{"formula": "cubic diamond (C)", "case": "vacancy adjacent to a Sn substitutional (V_C–Sn_C), charge +1, spin 1/2, about C2h symmetry, nucleus: C with 3 C at 1.51 to 1.52 Å and 1 Sn at 2.10 Å, 2.85 Å from the atom with the most spin, mean of 4 alike", "xc": "r2SCAN on HSE06 geometries", "remark": "in a test radical the isotropic part was over 25% off the all-electron value", "isotropic ¹³C hyperfine coupling a [MHz]": 24.0, "axial ¹³C hyperfine coupling b (A∥ = a + 2b) [MHz]": 8.69}
{"formula": "4H-SiC", "case": "Ir interstitial (Ir_i), 4H polytype, charge +2, spin 1/2, about Cs symmetry, nucleus: C with 4 Si at 1.87 to 1.98 Å and 1 Ir at 2.36 Å, 2.36 Å from the atom with the most spin", "xc": "DD-PBE0 on HSE06 geometries", "remark": "this charge is never the stable one; sensitive to the k-mesh", "isotropic ¹³C hyperfine coupling a [MHz]": 43.4, "axial ¹³C hyperfine coupling b (A∥ = a + 2b) [MHz]": 10.2, "net spin on the atom (in its Voronoi cell) [electrons]": 0.111}